Relaxed structures from a DFT study of HCO adsorbed on Rh(100)

They can include metastable forms and reference structures, such as a clean host or a free molecule. Learned potentials proposed many of the starting structures, and made any amorphous part.

A slab (CHORh80), relaxed in rev-vdW-DF2 with the first 48 atoms held:
83
Lattice="10.7803 0 0 0 10.7803 0 0 0 22.5" pbc="T T F"
Rh 0 0 6
Rh 2.695 0 6
Rh 5.39 0 6
Rh 8.085 0 6
Rh 0 2.695 6
Rh 2.695 2.695 6
Rh 5.39 2.695 6
Rh 8.085 2.695 6
Rh 0 5.39 6
Rh 2.695 5.39 6
Rh 5.39 5.39 6
Rh 8.085 5.39 6
Rh 0 8.085 6
Rh 2.695 8.085 6
Rh 5.39 8.085 6
Rh 8.085 8.085 6
Rh 1.347 1.347 7.906
Rh 4.043 1.347 7.906
Rh 6.738 1.347 7.906
Rh 9.433 1.347 7.906
Rh 1.347 4.043 7.906
Rh 4.043 4.043 7.906
Rh 6.738 4.043 7.906
Rh 9.433 4.043 7.906
Rh 1.347 6.738 7.906
Rh 4.043 6.738 7.906
Rh 6.738 6.738 7.906
Rh 9.433 6.738 7.906
Rh 1.347 9.433 7.906
Rh 4.043 9.433 7.906
Rh 6.738 9.433 7.906
Rh 9.433 9.433 7.906
Rh 0 0 9.811
Rh 2.695 0 9.811
Rh 5.39 0 9.811
Rh 8.085 0 9.811
Rh 0 2.695 9.811
Rh 2.695 2.695 9.811
Rh 5.39 2.695 9.811
Rh 8.085 2.695 9.811
Rh 0 5.39 9.811
Rh 2.695 5.39 9.811
Rh 5.39 5.39 9.811
Rh 8.085 5.39 9.811
Rh 0 8.085 9.811
Rh 2.695 8.085 9.811
Rh 5.39 8.085 9.811
Rh 8.085 8.085 9.811
Rh 1.331 1.331 11.75
Rh 4.043 1.346 11.731
Rh 6.754 1.331 11.75
Rh 9.433 1.363 11.732
Rh 1.349 4.04 11.727
Rh 4.043 4.041 11.726
Rh 6.736 4.04 11.727
Rh 9.433 4.055 11.731
Rh 1.356 6.73 11.718
Rh 4.043 6.741 11.737
Rh 6.729 6.73 11.718
Rh 9.433 6.746 11.738
Rh 1.351 9.427 11.728
Rh 4.043 9.428 11.737
Rh 6.734 9.427 11.728
Rh 9.433 9.444 11.729
Rh 0.045 0.026 13.616
Rh 8.041 0.026 13.616
Rh 0.005 2.719 13.552
Rh 2.695 2.697 13.555
Rh 5.391 2.697 13.555
Rh 8.081 2.719 13.552
Rh 0.008 5.396 13.552
Rh 2.691 5.391 13.552
Rh 5.394 5.391 13.552
Rh 8.078 5.396 13.552
Rh 2.684 8.076 13.554
Rh 5.401 8.076 13.554
Rh 8.105 8.105 13.642
Rh 10.76 8.105 13.642
Rh 2.706 10.779 13.553
Rh 5.379 10.779 13.553
C 9.433 8.852 15
O 9.433 10.196 15.11
H 9.436 8.346 15.987

A slab (CHORh80), relaxed in rev-vdW-DF2 with the first 48 atoms held:
83
Lattice="10.7803 0 0 0 10.7803 0 0 0 22.5" pbc="T T F"
Rh 0 0 6
Rh 2.695 0 6
Rh 5.39 0 6
Rh 8.085 0 6
Rh 0 2.695 6
Rh 2.695 2.695 6
Rh 5.39 2.695 6
Rh 8.085 2.695 6
Rh 0 5.39 6
Rh 2.695 5.39 6
Rh 5.39 5.39 6
Rh 8.085 5.39 6
Rh 0 8.085 6
Rh 2.695 8.085 6
Rh 5.39 8.085 6
Rh 8.085 8.085 6
Rh 1.347 1.347 7.906
Rh 4.043 1.347 7.906
Rh 6.738 1.347 7.906
Rh 9.433 1.347 7.906
Rh 1.347 4.043 7.906
Rh 4.043 4.043 7.906
Rh 6.738 4.043 7.906
Rh 9.433 4.043 7.906
Rh 1.347 6.738 7.906
Rh 4.043 6.738 7.906
Rh 6.738 6.738 7.906
Rh 9.433 6.738 7.906
Rh 1.347 9.433 7.906
Rh 4.043 9.433 7.906
Rh 6.738 9.433 7.906
Rh 9.433 9.433 7.906
Rh 0 0 9.811
Rh 2.695 0 9.811
Rh 5.39 0 9.811
Rh 8.085 0 9.811
Rh 0 2.695 9.811
Rh 2.695 2.695 9.811
Rh 5.39 2.695 9.811
Rh 8.085 2.695 9.811
Rh 0 5.39 9.811
Rh 2.695 5.39 9.811
Rh 5.39 5.39 9.811
Rh 8.085 5.39 9.811
Rh 0 8.085 9.811
Rh 2.695 8.085 9.811
Rh 5.39 8.085 9.811
Rh 8.085 8.085 9.811
Rh 1.347 1.345 11.729
Rh 4.044 1.347 11.731
Rh 6.737 1.346 11.731
Rh 9.434 1.345 11.729
Rh 1.352 4.039 11.726
Rh 9.43 4.039 11.726
Rh 4.056 4.055 11.747
Rh 6.727 4.053 11.745
Rh 1.348 6.738 11.73
Rh 4.039 6.737 11.747
Rh 6.741 6.737 11.748
Rh 9.432 6.738 11.73
Rh 1.35 9.431 11.733
Rh 4.041 9.433 11.729
Rh 6.739 9.432 11.729
Rh 9.431 9.431 11.733
Rh 0.001 5.388 13.55
Rh 2.676 5.383 13.55
Rh 8.106 5.382 13.549
Rh 2.698 -0.001 13.554
Rh 8.083 -0.001 13.554
Rh 0 2.696 13.553
Rh 2.695 2.689 13.553
Rh 5.391 2.673 13.555
Rh 8.087 2.689 13.553
Rh 0 8.085 13.553
Rh 2.687 8.09 13.556
Rh 8.095 8.089 13.556
Rh 0 10.778 13.555
Rh 5.39 10.774 13.551
Rh 5.39 5.338 13.651
Rh 5.391 8.079 13.671
C 5.42 7.338 15.438
O 5.42 6.103 15.638
H 5.434 8.006 16.327
